At the DFT (r2SCAN) level, a neutral W vacancy in La3CrWO6S3 [P63/m] (W-rich) shows a formation enthalpy of 13.80 eV.